## a-SiO2 with a Si-CH3 coverage of 4.1 nm⁻², reaction MoOCl4 → MoOCl4* (with its Mo=O added across a bond of the surface's Si, which opens), 1.45 nm² cell, gas at 10 Pa
transition-state theory on HSE06-D3(BJ)//r²SCAN+rVV10 results
remark: r2SCAN+rVV10 missed its lab check on sticking probabilities; an unconfirmed saddle; may include the release of crowding strain; one patch of a glass that a learned potential made; the product can fall back, so it assumes a further step that takes 1 s; the slab may have a lower form; with estimated vibrations
log10 of the net rate per site in s⁻¹, ignoring competing reactions (150 °C): -16.3
log10 of the net rate per site in s⁻¹, ignoring competing reactions (250 °C): -15.7
log10 of the net rate per site in s⁻¹, ignoring competing reactions (350 °C): -15.3
log10 of the net rate per site in s⁻¹, ignoring competing reactions (450 °C): -15.0